Calculated properties

Bi2 Ge1 S5 Sn1 (R3m) by rVV10 -> bulk modulus 35 GPa
LaRu2Ga2 (I4/mmm) by HSE06 hybrid DFT -> bulk modulus 98 GPa
Al4 Cr1 (Im-3m) by HSE06 hybrid DFT -> bulk modulus 99 GPa
LiC2Se2 (C2/m) by DFT (PBEsol) -> bulk modulus 17 GPa
Cu1 Pt2 W1 (P4/mmm) by DFT (PBEsol) -> bulk modulus 258 GPa
I1 O6 Sc1 Sn1 (P312) by DFT (PBEsol) -> bulk modulus 90 GPa
Br2 Cd1 Cl2 I2 Ir1 Rb1 (P1) by DFT (PBEsol) -> bulk modulus 14 GPa
Hf4 N4 Zr1 (I4/m) by DFT (PBEsol) -> bulk modulus 240 GPa
BeHgS2 (Cm) by MACE-MPA-0 (machine-learned potential) -> bulk modulus 63 GPa
Bi1 S4 Tl3 (I4/mmm) by HSE06 hybrid DFT -> bulk modulus 48 GPa
SrIrRhB2 (I-4m2) by DFT (PBEsol) -> bulk modulus 103 GPa
CuSb2 (Pnnm) by DFT (PBEsol) -> bulk modulus 79 GPa